Simulation summary

* InTiZnGa [Pmmm]: PET-MAD-S 1.6 (machine-learned potential) bulk modulus 87 GPa
* BiHg₂Ba₄AsSb₂ [Pm]: PET-OMAD-S (machine-learned potential) bulk modulus 29 GPa
* PbSnCl₄ [P1̄]: SevenNet-l3i5 (machine-learned potential) bulk modulus 9 GPa
* RhRu₂ScB₂ [Cmmm]: GGA-PBEsol bulk modulus 247 GPa
* Ga₅IrTi₃ [P6̄2m]: PET-OMat-S (machine-learned potential) bulk modulus 120 GPa
* NbHf₃CN₃ [Pmmm]: GGA-PBEsol bulk modulus 285 GPa
* TlAlK₂Te₄ [I4̄2m]: PET-OMAD-S+D3(BJ) (machine-learned potential) bulk modulus 25 GPa
* ZnSnSe₂ [P6₃mc]: rVV10 bulk modulus 28 GPa